Calculations on the reaction SiHCl3(g) → SiCl3* + H* (dissociative adsorption) at the two atoms of one dimer (bare Ge and bare Ge) on Si(001)-(2×1):H surface, apart from the reacting sites (2.36 nm² slab cell) with HSE06-D3(BJ)//r2SCAN+rVV10 (remark: r2SCAN+rVV10 missed its lab check on barriers) yield an E$_a$ from the adsorbed state of 0.57 eV, an E$_{TS}$ relative to separated reactants of 0.03 eV, a reverse barrier of 2.22 eV and an overall activation energy, largest rise from any state to a later one of 0.57 eV.